Calculated properties

Compound, Space group, System, Functional, Result
VFeGa, I4mm, -, rSCAN, density of states within about 0.2 eV of the Fermi level 0.502 states/eV per atom; mean Fermi velocity 2.213 10⁵ m/s
NbSi, Cmmm, -, DFT (r2SCAN), volume 15.7 Å³ per atom
VNb₇, P4/mmm, -, GFN1-xTB (tight binding), lowest optical phonon at the zone centre (negative if imaginary) 76.25 cm⁻¹
Hf₂Pb, I4/mcm, -, DFT (LDA), calculated band gap 0.00 eV
Hf₂VC₂N, Imm2, same cell size and shape as Hf₂NbC₂N, hybrid DFT (HSE06), density of states within about 0.2 eV of the Fermi level 0.325 states/eV per atom
TiAl2, Cmmm, "+2.25% biaxial strain in the (100) plane, other dimensions held", vdW-DF2, "density of states within about 0.2 eV of the Fermi level 0.481 states/eV per atom; energy relative to the unstrained cell 11.51 meV/atom; mean in-plane stress, positive in tension 4.617 GPa"
InGaMgO₄, R3m, -, DFT (r2SCAN), calculated smallest direct gap 2.853 eV
CaNbB₄, P6/mmm, -, PBEsol+DMFT, largest lasting moment of a d shell in the paramagnet 0.088 μB; largest instantaneous moment of a d shell 1.670 μB; mass enhancement of the quasiparticles 1.028